Formula, Case, Theory, Remark, Result
wurtzite Al0.83Sc0.17N alloyed with Gd at 2.08% of the cation sites, "cell relaxed to zero stress, single Al39Sc8GdN48 SQS, all units switched together via the layered hexagonal phase", DFT (PBEsol), the same calculation in r2SCAN+rVV10 missed its lab check; real films switch at far lower fields, "forward-switching intrinsic E_c, from the steepest gradient of the energy–polarization path 17.2 MV/cm; E_c,int from the path's maximum slope, backward direction 17.5 MV/cm"
Si(110) surface with all other sites capped by H, "gain peak (mostly the Si-H stretch of SiH bonded to Ge and two Si) in the infrared difference spectrum (after less before, reacting groups only, field normal to the surface, 20 cm-1 line width) of the step GeH3* → GeH* + H2(g) (at two bonded surface atoms (Ge-GeH3 and Ge-H)), slab model with a cell area of 1.3 nm²", r2SCAN+rVV10, the product may have lower forms, band position (harmonic approximation) 2172 cm^-1
amorphous In-Ga oxide (In:Ga = 1:2), "Ga atom (neighbours O at 1.84, 1.85 and 1.87 Å; H at 1.56 Å; nearest metal Ga at 2.96 Å; 1.56 Å from the defect) at an O vacancy holding two H (charge 0; as two H on metals; the missing O was bonded to 4 Ga; nearest metals Ga at 1.6 Å, Ga at 2.1 Å, Ga at 2.3 Å, Ga at 2.3 Å and Ga at 3.2 Å)", HSE06 ΔSCF on r2SCAN geometries, not checked against measurements; a learned potential made the glass, Ga 2p core-level shift (CLS) from the mean Ga binding energy in the pristine film -0.17 eV
a-In–Ga–Zn–O with cation ratio In:Ga:Zn = 4:2:3, "Zn atom (with a share of the trapped electrons; neighbours O at 1.95, 1.98 and 2.13 Å; nearest metal In at 2.72 Å; 1.77 Å from the defect) at an O vacancy (charge 0; the missing O was bonded to 3 In and 1 Zn; nearest metals Zn at 1.8 Å, In at 2.1 Å, In at 2.6 Å, In at 2.7 Å and Ga at 3.1 Å)", r2SCAN ΔSCF, not checked against measurements; a learned potential made the glass, Zn 2p core-level shift (CLS) from the mean Zn binding energy in the pristine film -0.16 eV